compound & symmetry & case & method & result & lab value \\
\hline
stannous oxide (SnO) & - & isolated sheet, +0.8% biaxial strain in its plane & PBE & ionization potential 5.4 eV & - \\
Au₄In₇Sb & Amm2, #38 & at 3 GPa & PBEsol & lattice constant a 4.588 Å; lattice constant b 9.184 Å; lattice constant c 12.92 Å; density 10.45 g/cm³; mean distance to the nearest neighbour 2.787 Å; shortest distance from Sb to its first shell of neighbours 2.813 Å & - \\
tungsten telluride (WTe₂) & - & isolated sheet, -1.5% biaxial strain in its plane & PBE & ionization potential 4.6 eV & - \\
K3TaNb2O9 & Cm & +3% biaxial strain in the (001) plane, other dimensions held & PBEsol & mean distance to the nearest neighbour 2.077 Å; shortest distance from O to its first shell of neighbours 1.874 Å; longest distance from O to its first shell of neighbours 2.268 Å & - \\
Ta2O5 & Pmm2 & - & HSE06@PBE & computed band gap 3.9 eV & Ta2O5 (phase not stated): band gap 3.9 eV \\
Tb3Al & Pm-3m & +2% uniaxial strain along [111] & SevenNet-0 (machine-learned potential) & energy relative to the unstrained cell 1.107 meV/atom; uniaxial stress, positive in tension 0.644 GPa & - \\
3C-SiC & F-43m & - & PBE0 & computed smallest direct gap 6.448 eV & smallest direct gap 6.0 eV (cubic, 300 K) \\
skutterudite iron triantimonide & - & on the lattice of RhSb3 & optB86b-vdW & net magnetic moment 0.3 μB per atom & - \\